Calculated properties

Crystal; Case; Theory; Remark; d(Ti–O) at the TS (bond formed) [Å]; d(H–O) at the TS (bond formed) [Å]; d(H–N) at the TS (bond formed) [Å]; R(O-H) in the transition-state geometry, shorter of the two bonds broken [Å]; R(O-H) in the transition-state geometry, longer of the two bonds broken [Å]; TS bond length of the Ti–N bond that is cleaved [Å]
amorphous Ta2O5 with 4.7 OH per nm²; "reaction O-Ti(NMe2)3* + H2O → O-Ti(NMe2)2(OH)* + HNMe2 (co-reactant's ligand exchange; following O-H* + Ti(NMe2)4 → O-Ti(NMe2)3* + HNMe2; the grafted Ti is bonded to two O and one OH of the surface), 1.27 nm² cell"; r2SCAN+rVV10; "one patch of a glass that a learned potential made; other bonds change too"; 5.32; 1.98; 1.44; 0.97; 1.10; 2.03